Calculated properties

formula, symmetry, observed, theory, result
monoclinic B16Ca3Mg, Pm, -, r²SCAN, ρ_calc 2.739 g cm⁻³; ⟨dNN⟩ 1.881 angstrom; lattice constant a 5.444 angstrom; length of lattice vector b 4.382 angstrom; c-axis length 8.069 angstrom; conventional unit cell angle β 90.54 °
rhombohedral ordered PtTe0.125Se0.875, R3m, -, r2SCAN+D3(BJ), ρ_calc 11.64 g cm⁻³; ⟨dNN⟩ 2.448 angstrom; lattice constant a 7.535 angstrom; c-axis length 19.50 angstrom; average bond length from Te to its 3 closest atoms 2.570 angstrom; average bond length from Se to its 3 closest atoms 2.442 angstrom
monoclinic NaRbS2Zn, C2/c, -, HSE, ρ_calc 3.073 g cm⁻³; ⟨dNN⟩ 2.634 angstrom; lattice constant a 8.186 angstrom; length of lattice vector b 11.71 angstrom; c-axis length 6.473 angstrom; conventional unit cell angle β 124.0 °
tetragonal ordered ScZr0.5Ti0.5Co2, P4/mmm, -, GGA-PBEsol, ρ_calc 6.762 g cm⁻³; ⟨dNN⟩ 2.627 angstrom; average bond length from Ti to its 8 closest atoms 2.607 angstrom; average bond length from Zr to its 8 closest atoms 2.686 angstrom
orthorhombic GePtSiTi2, Pmc2_1, -, r²SCAN, ρ_calc 8.550 g cm⁻³; ⟨dNN⟩ 2.470 angstrom; lattice constant a 3.829 angstrom; length of lattice vector b 6.308 angstrom; c-axis length 6.297 angstrom; average bond length from Si to its 9 closest atoms 2.572 angstrom
tetragonal ordered Al2SiSe0.5S0.5, I-4, -, HSE, ρ_calc 2.544 g cm⁻³; ⟨dNN⟩ 2.423 angstrom; lattice constant a 5.618 angstrom; c-axis length 11.38 angstrom; average bond length from S to its 4 closest atoms 2.436 angstrom; average bond length from Se to its 4 closest atoms 2.526 angstrom
triclinic ordered RbAl0.5Ga0.5Se1.5S0.5, P1, -, r²SCAN, ρ_calc 3.557 g cm⁻³; ⟨dNN⟩ 2.631 angstrom; lattice constant a 6.008 angstrom; length of lattice vector b 7.085 angstrom; c-axis length 7.110 angstrom; average bond length from Al to its 4 closest atoms 2.360 angstrom
monoclinic Fe3Nb2Zn3Zr4, C2/m, -, r²SCAN, ρ_calc 7.573 g cm⁻³; ⟨dNN⟩ 2.728 angstrom; lattice constant a 13.71 angstrom; length of lattice vector b 4.566 angstrom; c-axis length 6.407 angstrom; conventional unit cell angle β 90.26 °
Ti3Rh6Fe2Co, C2/m, -, GGA-PBEsol, ρ_calc 9.844 g cm⁻³; ⟨dNN⟩ 2.595 angstrom; lattice constant a 8.991 angstrom; length of lattice vector b 5.398 angstrom; c-axis length 6.488 angstrom; conventional unit cell angle β 93.46 °
monoclinic ordered ZrIrAl1.5Ga0.5, Cm, -, r²SCAN, ρ_calc 8.814 g cm⁻³; ⟨dNN⟩ 2.577 angstrom; lattice constant a 9.731 angstrom; length of lattice vector b 4.170 angstrom; c-axis length 6.662 angstrom; conventional unit cell angle β 90.26 °
trigonal ordered Al0.75Ga0.25SF, P3m1, -, HSE06+D3, ρ_calc 2.502 g cm⁻³; ⟨dNN⟩ 1.879 angstrom; lattice constant a 7.247 angstrom; c-axis length 5.179 angstrom; mean nearest-neighbour (NN) separation for gallium 1.763 angstrom; mean nearest-neighbour (NN) separation for aluminum 1.651 angstrom
rhombohedral Al6AsP5, R3, -, r²SCAN, ρ_calc 2.598 g cm⁻³; ⟨dNN⟩ 2.374 angstrom; lattice constant a 6.729 angstrom; c-axis length 19.16 angstrom; average bond length from Al to its 4 closest atoms 2.384 angstrom
monoclinic Cd2PbS5Sn2, C2/m, -, r²SCAN, ρ_calc 5.876 g cm⁻³; ⟨dNN⟩ 2.718 angstrom; lattice constant a 12.56 angstrom; length of lattice vector b 5.784 angstrom; c-axis length 8.985 angstrom; conventional unit cell angle β 134.1 °
triclinic Au3Co4CuNi2Pt6, P1, -, GGA-PBEsol, ρ_calc 16.57 g cm⁻³; ⟨dNN⟩ 2.537 angstrom; lattice constant a 4.608 angstrom; length of lattice vector b 5.433 angstrom; c-axis length 9.603 angstrom; average bond length from Cu to its 12 closest atoms 2.730 angstrom
triclinic CaO5Pb2, P-1, -, GGA-PBEsol, ρ_calc 7.560 g cm⁻³; ⟨dNN⟩ 2.152 angstrom; lattice constant a 5.693 angstrom; length of lattice vector b 6.348 angstrom; c-axis length 7.746 angstrom; average bond length from Pb to its 4 closest atoms 2.150 angstrom
B4P3N, Imm2, -, r2SCAN+rVV10, ρ_calc 2.136 g cm⁻³; ⟨dNN⟩ 1.638 angstrom; lattice constant a 6.087 angstrom; length of lattice vector b 7.333 angstrom; c-axis length 5.232 angstrom; average bond length from N to its 3 closest atoms 1.479 angstrom
triclinic ordered Cs0.5K1.5H2SSe, P1, -, r²SCAN, ρ_calc 2.456 g cm⁻³; ⟨dNN⟩ 1.943 angstrom; lattice constant a 6.902 angstrom; length of lattice vector b 6.975 angstrom; c-axis length 7.473 angstrom; average bond length from Cs to its 10 closest atoms 3.431 angstrom
BaGa2O4, P6322, -, HSE, ρ_calc 5.049 g cm⁻³; ⟨dNN⟩ 1.979 angstrom; lattice constant a 5.328 angstrom; c-axis length 9.119 angstrom; average bond length from Ga to its 4 closest atoms 1.831 angstrom
tetragonal ordered Ca3Sn0.5Si0.5O, P4/mmm, -, r²SCAN, ρ_calc 3.212 g cm⁻³; ⟨dNN⟩ 2.578 angstrom; average bond length from Sn to its 12 closest atoms 3.389 angstrom; average bond length from Si to its 12 closest atoms 3.354 angstrom
tetragonal AlV2, I4/mmm, -, r²SCAN, ρ_calc 5.082 g cm⁻³; ⟨dNN⟩ 2.565 angstrom; average bond length from Al to its 10 closest atoms 2.724 angstrom
rhombohedral Ba3O6W, R-3, -, r²SCAN, ρ_calc 6.205 g cm⁻³; ⟨dNN⟩ 2.152 angstrom; lattice constant a 10.32 angstrom; c-axis length 12.04 angstrom; average bond length from W to its 6 closest atoms 1.949 angstrom
CuAg3Cd2Ge2Te8, C2, -, GGA-PBEsol, ρ_calc 6.069 g cm⁻³; ⟨dNN⟩ 2.642 angstrom; lattice constant a 8.886 angstrom; length of lattice vector b 12.30 angstrom; c-axis length 8.902 angstrom; conventional unit cell angle β 90.01 °
Sb2O3, P21/c, Sb2O3 (phase not stated): density 5.75 g/cm³ (specific gravity of pigment), GGA-PBEsol, ρ_calc 6.006 g cm⁻³; ⟨dNN⟩ 2.029 angstrom; lattice constant a 5.532 angstrom; length of lattice vector b 8.640 angstrom; c-axis length 7.361 angstrom; conventional unit cell angle β 113.6 °
Ti10SiGe, C2/m, -, r²SCAN, ρ_calc 4.926 g cm⁻³; ⟨dNN⟩ 2.732 angstrom; lattice constant a 7.837 angstrom; length of lattice vector b 7.667 angstrom; c-axis length 6.790 angstrom; conventional unit cell angle β 106.8 °
triclinic Br3CdCl3RbSb, P1, -, r²SCAN, ρ_calc 3.499 g cm⁻³; ⟨dNN⟩ 2.759 angstrom; lattice constant a 7.023 angstrom; length of lattice vector b 7.063 angstrom; c-axis length 7.320 angstrom; average bond length from Cl to its 2 closest atoms 2.662 angstrom
Sb2Te2Se, Cm, -, r2SCAN+D3(BJ), ρ_calc 6.189 g cm⁻³; ⟨dNN⟩ 2.931 angstrom; lattice constant a 20.57 angstrom; length of lattice vector b 4.196 angstrom; c-axis length 7.235 angstrom; conventional unit cell angle β 96.70 °
tetragonal ordered Hf0.5Zr0.5TiPd, I4/mmm, -, r²SCAN, ρ_calc 8.986 g cm⁻³; ⟨dNN⟩ 2.814 angstrom; lattice constant a 4.504 angstrom; c-axis length 21.07 angstrom; average bond length from Zr to its 14 closest atoms 3.078 angstrom; average bond length from Hf to its 14 closest atoms 3.079 angstrom
Sc4BiTe3, Pmmm, -, r²SCAN, ρ_calc 6.163 g cm⁻³; ⟨dNN⟩ 2.959 angstrom; lattice constant a 4.187 angstrom; length of lattice vector b 5.928 angstrom; c-axis length 8.377 angstrom; average bond length from Te to its 6 closest atoms 2.962 angstrom
rhombohedral Cu3VZr2, R-3m, -, r²SCAN, ρ_calc 7.490 g cm⁻³; ⟨dNN⟩ 2.678 angstrom; lattice constant a 5.052 angstrom; c-axis length 12.76 angstrom; average bond length from Cu to its 12 closest atoms 2.775 angstrom
Bi2I5Br, P1, -, r2SCAN+D3(BJ), ρ_calc 5.538 g cm⁻³; ⟨dNN⟩ 3.011 angstrom; lattice constant a 7.489 angstrom; length of lattice vector b 7.512 angstrom; c-axis length 8.162 angstrom; average bond length from Br to its 2 closest atoms 2.912 angstrom
triclinic AgAuHgO4, P-1, -, r²SCAN, ρ_calc 10.31 g cm⁻³; ⟨dNN⟩ 2.059 angstrom; lattice constant a 5.992 angstrom; length of lattice vector b 5.997 angstrom; c-axis length 6.621 angstrom; average bond length from Ag to its 4 closest atoms 2.011 angstrom
tetragonal ordered Zr0.25Ti0.75NH, I4mm, -, r²SCAN, ρ_calc 4.044 g cm⁻³; ⟨dNN⟩ 2.083 angstrom; lattice constant a 5.026 angstrom; c-axis length 9.587 angstrom; average bond length from Zr to its 8 closest atoms 2.187 angstrom; average bond length from Ti to its 8 closest atoms 2.144 angstrom